Al₅P₂AsBi₂ in I-4m2 by GW (G0W0@r2SCAN) → computed energy band gap 1.08 eV
NOClF4 in I4cm by rVV10 → volume 14.2 A^3/atom